We ran r2SCAN meta-GGA on CaIrIn intermetallic (P-62m) and found that its unscreened plasma energy of the conduction electrons is 3.75 eV, its minimum unscreened plasma energy over polarizations is 3.42 eV, its first (lowest) plasmon energy is 5.01 eV, its plasmonic figure of merit −ε′/ε″ at 633 nm is 0.08, its fraction of incident sunlight absorbed by an opaque specimen is 39 % and its T_vis of a 10 nm film is 20 %. When LaNi4Ga6 intermetallic (P-6m2) is calculated with r2SCAN meta-GGA, the imaginary dielectric function ε_2 (interband only) at 0.5 eV is 77, the imaginary dielectric function ε_2 (interband only) at 0.75 eV is 62, the imaginary dielectric function ε_2 (interband only) at 1 eV is 38, the imaginary dielectric function ε_2 (interband only) at 1.25 eV is 29, the imaginary dielectric function ε_2 (interband only) at 1.5 eV is 28 and the imaginary dielectric function ε_2 (interband only) at 2 eV is 16. We ran r2SCAN+U+rVV10 on CrF3·3H2O (R3m) and found that its electric field gradient (EFG) V_zz at fluorine nuclei is 7.86 ×10²¹ V/m² and its asymmetry parameter η of the F EFG tensor is 0.63. When Mg(NH3)2Cl2 (diamminemagnesium chloride) (C2/m) is calculated with HSE06 hybrid DFT, the computed smallest direct band-gap energy E_g,dir is 6.37 eV and the computed band-gap energy (incl. SOC) is 6.37 eV. We ran r2SCAN meta-GGA on Ca8Mg2Ag intermetallic (C2/m) and found that its mean Ca Bader volume is 21.5 Å^3, its mean Mg Bader volume is 74.8 Å^3 and its mean Ag Bader volume is 68.0 Å^3. When yttrium cobalt nickel germanide (Y2Co3NiGe4) (P-4m2) is calculated with r2SCAN meta-GGA, the formation energy is -0.54 eV per atom. When C16H15CdClN2O2S (P-1) is calculated with r2SCAN+rVV10, the elastic modulus c45 is -1.3 GPa, the elastic modulus c46 is -0.6 GPa and the elastic modulus c56 is -2.5 GPa. We ran r2SCAN meta-GGA on Ca4Ag3 (R-3m) and found that its modulus of rigidity (G) is 9.9 GPa, its modulus of elasticity is 27.0 GPa, its Poisson's ratio σ is 0.36, its theoretical density is 4.05 g/cm3, its bulk modulus under hydrostatic loading is 31.1 GPa and its Ranganathan–Ostoja-Starzewski anisotropy index is 0.30. We ran r2SCAN+rVV10 on C19H13BrO (P-1) and found that its mean C Bader volume is 10.6 Å^3, its mean H Bader volume is 6.1 Å^3, its mean O Bader volume is 18.1 Å^3 and its mean Br Bader volume is 38.4 Å^3. When Y2(SO4)3 (diyttrium trisulfate) (Pbcn) is calculated with r2SCAN meta-GGA, the electron DOS mass m_de is 6.5 m0, the CB effective density of states at 300 K is 4.1e+20 cm^-3, the gap to the next-higher conduction band is 0.00 eV, the hole eff. mass is 12 m0, the density of states effective mass of holes is 8.0 m0 and the hole effective density of states (Nv) at 300 K is 5.7e+20 cm^-3. When LaSc2Mg intermetallic (P4mm) is calculated with r2SCAN meta-GGA, the La 5d projected DOS at the Fermi level (states/eV per La atom) is 1.21, the La 4f projected DOS at the Fermi level (states/eV per La atom) is 0.13 and the Sc 3d projected DOS at the Fermi level (states/eV per Sc atom) is 0.75. When francium bismuth copper bromide (Fr2BiCuBr6) (Fm-3m) is calculated with r2SCAN+rVV10, the mean atoms-in-molecules (AIM) charge on Fr is 0.86 e, the mean atoms-in-molecules (AIM) charge on Bi is 1.43 e, the mean atoms-in-molecules (AIM) charge on Cu is 0.66 e and the mean atoms-in-molecules (AIM) charge on Br is -0.64 e. We ran r2SCAN meta-GGA on gold tin arsenide (AuSnAs2) (C2/m) and found that its width of the hyperbolic frequency range is 0.00 eV and its avg. Im ε_inter for λ from 800 to 2500 nm is 30. We ran r2SCAN meta-GGA on LaMoGe3 (P63/mmc) and found that its formation energy is -0.51 eV per atom. When tungsten cobalt boride (W3Co20B6) (Fm-3m) is calculated with r2SCAN meta-GGA, the DOS at E_F with SOC is 0.78 per eV per atom and the cohesion energy calculated with SO coupling is 5.37 eV per atom. We ran r2SCAN meta-GGA on barium dysprosium osmium oxide (Ba2DyOsO6) (Fm-3m) and found that its formation energy is -2.79 eV per atom. When Br4 O12 Pb6 Te4 (C2/m) is calculated with r2SCAN meta-GGA, the computed electronic band gap is 3.03 eV. When yttrium magnesium tin nitride (YMg2SnN) (P4/mmm) is calculated with r2SCAN meta-GGA, the V/N is 18.5 Å³/atom. We ran r2SCAN meta-GGA on La3ScSn2 intermetallic (Immm) and found that its net magnetic moment μ is 0.37 μB per atom. We ran r2SCAN meta-GGA on La3Ni2Rh6Pt intermetallic (R-3m) and found that its DOS at E_F with SOC is 0.62 per eV per atom and its cohesion energy calculated with SO coupling is 5.40 eV per atom. We ran r2SCAN meta-GGA on C2 In1 P1 Zr4 (P-6m2) and found that its electric field gradient (EFG) V_zz at indium nuclei is -26.8 ×10²¹ V/m², its asymmetry parameter η of the In EFG tensor is 0.00, its magnitude of the In quadrupole coupling constant is 499 MHz, its frequency of the uppermost In NQR line is 83.2 MHz, its electric field gradient (EFG) V_zz at carbon nuclei is 0.23 ×10²¹ V/m² and its asymmetry parameter η of the C EFG tensor is 0.00. When potassium yttrium tin sulfide (K2Y4Sn2S11) (P4/ncc) is calculated with r2SCAN+rVV10 shifted to the HSE06 gap, the ordinary index n_o at 589 nm (E ⊥ c) is 2.37 and the refractive index n_c at 589 nm is 2.40. We ran HSE06 hybrid DFT on protactinium plutonium nitride (Pa3PuN7) (Cmcm) and found that its computed smallest direct band-gap energy E_g,dir is 1.70 eV. When ZrPdPtIn intermetallic (F-43m) is calculated with r2SCAN meta-GGA, the DOS at E_F with SOC is 0.58 per eV per atom. When Yb4As3 (I-43d) is calculated with r2SCAN meta-GGA, the magnetization is 0.068 T and the DOS spin polarization at E_F is -98 %. When strontium palladium zinc antimonide (Sr2Pd4ZnSb3) (P-4m2) is calculated with r2SCAN meta-GGA, the DOS at E_F with SOC is 0.40 per eV per atom. We ran r2SCAN+rVV10 on the 119Sn Mössbauer effect in calcium indium tin sulfide (CaIn4SnS8) (R3m) and found that its Sn isomer shift δ (vs. CaSnO3 or SnO2) is 3.78 mm/s, its Sn quadrupole splitting is 0.35 mm/s, its electric field gradient (EFG) V_zz at tin nuclei is -4.27 ×10²¹ V/m² and its asymmetry parameter η of the Sn EFG tensor is 0.00. When RbInS2 (I4/mcm) is calculated with r2SCAN+rVV10 shifted to the HSE06 gap, the static refractive index n(0) is 2.16, the ε_inf is 4.65, the n(589 nm) is 2.25, the birefringence in the long-wavelength limit is 0.177, the Δn(589 nm) is 0.197 and the Abbe value is 16. We ran r2SCAN meta-GGA on Ba3MgIn intermetallic (Cmcm) (remark: metallic, and in good metals electrons carry most of the heat) and found that its bulk/shear modulus ratio is 1.46, its longitudinal sound velocity is 2.63 km/s, its transverse sound velocity is 1.57 km/s, its Debye velocity is 1.74 km/s, its Debye temperature is 146 K and its amorphous limit of the lattice thermal conductivity is 0.25 W/(m K). We ran r2SCAN+U shifted to the HSE06 gap on K3LiNiO4 (C2/c) and found that its static refractive index n(0) is 2.17, its ε_inf is 4.70, its n(589 nm) is 1.53, its birefringence in the long-wavelength limit is 0.517, its Δn(589 nm) is 0.687 and its direct optical absorption onset E_onset at 1 μm⁻¹ is 1.50 eV. When VNiIrGa intermetallic (I-4m2) is calculated with r2SCAN meta-GGA, the V 3d projected DOS at the Fermi level (states/eV per V atom) is 0.54, the Ni 3d projected DOS at the Fermi level (states/eV per Ni atom) is 0.24, the Ir 5d projected DOS at the Fermi level (states/eV per Ir atom) is 0.20, the Ga 4s projected DOS at the Fermi level (states/eV per Ga atom) is 0.009 and the Ga 4p projected DOS at the Fermi level (states/eV per Ga atom) is 0.092. When La1 S1 Te1 (P4/nmm) is calculated with r2SCAN+rVV10, the La 5d orbital occupancy per atom is 1.8, the La 4f orbital occupancy per atom is 0.2, the centre of gravity of the occupied La 4f states with respect to the Fermi energy is -2.70 eV, the Te 5s orbital occupancy per atom is 1.8, the centre of gravity of the occupied Te 5s states with respect to the Fermi energy is -12.13 eV and the Te 5p orbital occupancy per atom is 4.1.